Within DLPNO-CCSD(T)/CBS//B3LYP-D4 plus ωB97M-V/SMD solvation, the wet-etch step in which HCl in water breaks the Al-N bond of the AlN cluster model Al(OH)2(H2O)-NH2 (3 further explicit waters, etchant at 1 mol/L, its parts already together, a path on which the metal first binds the new group) (remark: this method missed its lab check; the metal has fewer neighbors than in many solids, so may react far more easily than its film; the metal may hold too few waters; ωB97M-V's barriers on metals are below measured ones) is found to have a Gibbs free energy of activation ΔG‡ at 25 °C for the greatest climb from the reactants or any previously reached minimum of 44.0 kJ/mol and a log10(k_Eyring/s⁻¹) per bond at 25 °C with 1 mol/L pre-associated etchant of 5.1.
the aqueous cleavage of the Si-P bond of SiF3-PH2 (a cluster model of phosphorus-doped silicon) by HF (3 further explicit waters, etchant at 1 mol/L, associative path) was studied in PBE0-D3(BJ)/SMD//B3LYP-D4 (remark: this method missed its lab check), where its Gibbs free energy of activation ΔG‡ at 25 °C for the greatest climb from the reactants or any previously reached minimum equals 38.0 kJ/mol and its log10(k_Eyring/s⁻¹) per bond at 25 °C with 1 mol/L etchant equals 6.1.